First-principles data

β-Si3N4(0001) surface terminated with 6.0 NH2 and 6.0 NH per nm², band of the bend of NH bonded to two Si (the higher in wavenumber of 2 such; one mode per cell) at the reacting site before the step N-H* + N-Hf(NH2)3* → (N)2Hf(NH2)2* + NH3 (earlier: HfCl4 binds at N-H and loses Cl as HCl, then NH3 replaces the grafted group's Cl with NH2, releasing HCl (three times)), slab model with a cell area of 1.5 nm² | r²SCAN+rVV10 (remark: not checked against measurements) | infrared intensity (per cell, field normal to the surface) 0.0 km/mol
H-saturated Si(100)-2×1 (two H per dimer, one on each Si), band of the symmetric B-Cl stretch of Cl bonded to B (mixed with the Si-B stretch of B bonded to two Cl and Si; motion of the slab's own bonds; the lower in wavenumber of 2 such; one mode per cell) at the reacting site after the step Si-H* + BCl3 → Si-BCl2* + HCl, slab model with a cell area of 1.2 nm² | PBEsol (remark: not checked against measurements; the product may have lower forms; less sure, as it couples to atoms that were held; rough, from few k-points) | infrared intensity (per cell, summed over both in-plane directions) 3.1 km/mol